Relaxed structures from a DFT study of gaseous Al(OH)(Me-amd)2; name: bis(N,N'-dimethylacetamidinato)(hydroxo)aluminium

They can include metastable forms and fragments. An ion may have rearranged or come apart. Learned potentials proposed many of the starting structures.

The neutral form of Al(OH)(Me-amd)2 (1 Al, 8 C, 19 H, 4 N and 1 O atoms, singlet), relaxed in ωB97X-D3(BJ):
33
pbc="F F F"
Al 0.313 -0.861 -0.229
O 0.906 -2.428 -0.689
H 1.807 -2.642 -0.438
C -2.726 -1.784 -1.071
N -1.538 -0.973 -0.982
C -1.274 0.053 -1.762
C -2.194 0.647 -2.79
N -0.042 0.515 -1.531
C 0.513 1.677 -2.173
H -2.878 -2.21 -2.079
H -3.642 -1.23 -0.792
H -2.627 -2.63 -0.376
H -3.173 0.153 -2.801
H -2.337 1.72 -2.591
H -1.738 0.558 -3.789
H 1.523 1.852 -1.774
H -0.077 2.594 -1.985
H 0.606 1.558 -3.269
C 3.264 0.446 0.613
N 1.903 -0.019 0.722
C 1.166 0.093 1.809
C 1.594 0.703 3.114
N -0.055 -0.405 1.606
C -1.095 -0.412 2.601
H 3.931 0.012 1.38
H 3.347 1.547 0.679
H 3.662 0.149 -0.368
H 0.977 1.589 3.329
H 1.432 -0.014 3.933
H 2.65 1.002 3.104
H -1.314 0.597 2.998
H -0.861 -1.067 3.461
H -2.02 -0.79 2.141

The cation of Al(OH)(Me-amd)2 (1 Al, 8 C, 19 H, 4 N and 1 O atoms, charge +1, doublet), relaxed in ωB97X-D3(BJ):
33
pbc="F F F"
Al -0.759 0.279 -0.389
O -2.245 1.103 -0.566
H -2.958 0.83 -1.145
C -0.644 -1.275 2.449
N -0.453 -0.147 1.57
C -0.095 1.07 1.969
C 0.172 1.516 3.37
N -0.061 1.833 0.871
C 0.15 3.251 0.864
H -1.513 -1.098 3.107
H 0.242 -1.436 3.084
H -0.829 -2.169 1.842
H -0.647 2.171 3.708
H 1.108 2.09 3.421
H 0.241 0.666 4.058
H -0.801 3.715 0.549
H 0.465 3.663 1.833
H 0.889 3.495 0.085
C -1.41 -2.754 -1.31
N -0.712 -1.492 -1.158
C 0.379 -1.152 -1.829
C 1.116 -2.004 -2.814
N 0.745 0.098 -1.513
C 1.893 0.763 -2.091
H -2.308 -2.741 -0.677
H -1.741 -2.925 -2.347
H -0.791 -3.612 -0.998
H 2.171 -2.092 -2.515
H 0.682 -3.006 -2.9
H 1.097 -1.52 -3.803
H 1.793 0.894 -3.182
H 1.99 1.764 -1.648
H 2.833 0.221 -1.894

The neutral form of Al(Me-amd)2 (1 Al, 8 C, 18 H and 4 N atoms, doublet), relaxed in ωB97X-D3(BJ):
31
pbc="F F F"
Al -0.934 0.13 -0.268
C 0.322 2.038 1.971
N -0.264 0.857 1.392
C -0.659 -0.204 2.098
C -0.6 -0.269 3.598
N -1.142 -1.136 1.299
C -1.758 -2.357 1.756
H 1.278 1.828 2.485
H -0.347 2.539 2.696
H 0.535 2.755 1.165
H -1.345 0.421 4.026
H 0.389 0.053 3.956
H -0.803 -1.28 3.973
H -2.623 -2.183 2.422
H -1.046 -3.016 2.287
H -2.129 -2.913 0.882
C 0.074 2.592 -2.237
N 0.031 1.291 -1.617
C 0.605 0.212 -2.113
C 1.453 0.152 -3.352
N 0.292 -0.861 -1.385
C 0.769 -2.191 -1.661
H -0.543 3.285 -1.646
H -0.328 2.595 -3.267
H 1.098 3.009 -2.271
H 1.737 1.152 -3.703
H 2.365 -0.434 -3.164
H 0.895 -0.357 -4.155
H 0.473 -2.555 -2.662
H 0.34 -2.879 -0.918
H 1.869 -2.27 -1.586

The cation of Al(Me-amd)2 (1 Al, 8 C, 18 H and 4 N atoms, charge +1, singlet), relaxed in ωB97X-D3(BJ):
31
pbc="F F F"
Al -0.002 0.004 0.001
C 0.34 -0.24 3.154
N 0.619 0.061 1.761
C 1.75 0.616 1.311
C 2.919 1.022 2.145
N 1.7 0.761 -0.021
C 2.775 1.334 -0.81
H -0.658 -0.692 3.224
H 1.063 -0.958 3.571
H 0.341 0.669 3.777
H 2.748 0.844 3.212
H 3.809 0.46 1.823
H 3.132 2.089 1.984
H 2.98 2.378 -0.524
H 2.485 1.325 -1.868
H 3.708 0.755 -0.71
C -2.57 1.662 -0.893
N -1.61 0.583 -0.741
C -1.754 -0.626 -1.3
C -2.915 -1.01 -2.157
N -0.718 -1.411 -0.985
C -0.552 -2.784 -1.428
H -2.193 2.551 -0.373
H -2.721 1.927 -1.951
H -3.548 1.403 -0.454
H -3.854 -0.804 -1.623
H -2.884 -2.067 -2.444
H -2.913 -0.391 -3.067
H -1.364 -3.433 -1.062
H -0.507 -2.857 -2.526
H 0.393 -3.172 -1.027

The anion of Al(Me-amd)2 (1 Al, 8 C, 18 H and 4 N atoms, charge -1, singlet), relaxed in ωB97X-D3(BJ):
31
pbc="F F F"
Al -1.152 0.279 -0.518
C -0.685 2.957 1.324
N -0.783 1.547 1.059
C -1.348 0.691 1.898
C -1.964 1.075 3.221
N -1.433 -0.517 1.358
C -2.128 -1.608 1.985
H -1.657 3.436 1.556
H -0.289 3.456 0.426
H 0.008 3.186 2.159
H -1.948 0.234 3.929
H -3.018 1.364 3.06
H -1.442 1.93 3.674
H -3.177 -1.372 2.256
H -1.619 -1.965 2.903
H -2.162 -2.455 1.281
C 3.008 -1.411 -3.397
N 2.478 -1.067 -2.097
C 1.237 -0.675 -2.024
C 0.357 -0.578 -3.256
N 0.672 -0.338 -0.834
C 1.581 -0.461 0.295
H 4.063 -1.718 -3.288
H 2.995 -0.57 -4.123
H 2.48 -2.256 -3.887
H 0.286 -1.562 -3.75
H -0.656 -0.234 -3.008
H 0.8 0.122 -3.984
H 1.963 -1.493 0.395
H 1.059 -0.177 1.217
H 2.472 0.182 0.168

The neutral form of Al(OH)(Me-amd) (1 Al, 4 C, 10 H, 2 N and 1 O atoms, doublet), relaxed in ωB97X-D3(BJ):
18
pbc="F F F"
Al 0.933 0.526 1.762
O 1.665 2.087 1.854
H 2.079 2.372 2.67
C 2.064 -1.06 -0.814
N 1.144 -0.35 0.043
C -0.156 -0.209 -0.19
C -0.9 -0.762 -1.37
N -0.739 0.48 0.785
C -2.152 0.771 0.825
H 1.796 -2.124 -0.94
H 2.139 -0.601 -1.815
H 3.065 -1.024 -0.361
H -0.236 -1.292 -2.065
H -1.682 -1.455 -1.024
H -1.402 0.056 -1.909
H -2.477 1.371 -0.043
H -2.774 -0.142 0.861
H -2.37 1.356 1.73

The cation of Al(OH)(Me-amd) (1 Al, 4 C, 10 H, 2 N and 1 O atoms, charge +1, singlet), relaxed in ωB97X-D3(BJ):
18
pbc="F F F"
Al 0.966 0.929 1.294
O 1.901 1.692 2.394
H 1.931 2.294 3.135
C 2.087 -1.011 -0.926
N 1.165 -0.232 -0.11
C -0.167 -0.19 -0.265
C -0.95 -0.928 -1.293
N -0.722 0.624 0.654
C -2.15 0.886 0.758
H 1.873 -2.088 -0.853
H 2.048 -0.701 -1.981
H 3.107 -0.841 -0.558
H -0.309 -1.521 -1.955
H -1.67 -1.594 -0.792
H -1.532 -0.211 -1.893
H -2.539 1.353 -0.16
H -2.712 -0.039 0.957
H -2.324 1.577 1.593

The anion of Al(OH)(Me-amd) (1 Al, 4 C, 10 H, 2 N and 1 O atoms, charge -1, singlet), relaxed in ωB97X-D3(BJ):
18
pbc="F F F"
Al 0.923 0.433 1.919
O 1.675 2.066 1.89
H 2.074 2.234 2.748
C 2.013 -1.069 -0.808
N 1.17 -0.2 -0.033
C -0.128 -0.064 -0.26
C -0.878 -0.793 -1.35
N -0.708 0.675 0.673
C -2.132 0.857 0.752
H 1.656 -2.118 -0.853
H 2.146 -0.717 -1.851
H 3.012 -1.092 -0.343
H -0.242 -0.966 -2.23
H -1.206 -1.777 -0.968
H -1.773 -0.236 -1.663
H -2.533 1.459 -0.089
H -2.705 -0.092 0.784
H -2.365 1.401 1.681
